compound & space group & case & theory & specific surface energy [J m-2] \\
\hline
Mn-Ni-Al compound MnNi$_{14}$Al & No. 123 & (001)-oriented surface & r²SCAN & 2.37 \\
cadmium aluminum oxide CdAl$_4$O$_7$ & No. 15 & (100)-oriented surface & r²SCAN & 1.35 \\
Ti5Te4 & I4/m & (310) surface & r²SCAN+rVV10 & 0.62 \\
sodium copper telluride NaCuTe & No. 194 & (10$\bar{1}$1)-oriented surface & r²SCAN & 0.37 \\
Hf2WO6 & C2/m & (001) surface & r²SCAN+U+rVV10 & 1.37 \\
ZrTi2O6 & P1 & (010) surface & r²SCAN & 1.10 \\
ordered Ba$_{0.5}$Ca$_{0.5}$CO$_3$ (012) surface & P2$_1$/m & - & r²SCAN & 0.41 \\
CaMo2O4 & Fd-3m & (100) surface & r²SCAN+U & 1.40 \\